Calculations on GeMgP4Si2 in I-4, #82 with DFT (PBEsol) yield an energy of formation of -0.15 eV per atom.

With DFT (PBE), we obtain for CdMg2O6Zn3 in P3m1, #156 ((11-20) in-plane biaxial strain of -1%) a mean electron mass of 0.22 electron masses.

With PET-MAD-S 1.6 (machine-learned potential), we obtain for Sr2CaMoO6 in Fm-3m an elastic constant C11 of 262.7 GPa, an elastic constant C12 of 56.89 GPa and an elastic constant C44 of -0.65 GPa.

With DFT-LDA, we obtain for ordered Ge1.5Si1.5N4 in C2, #5 (+4.5% [010]/[001] shear strain) a mean electron mass of 0.44 electron masses.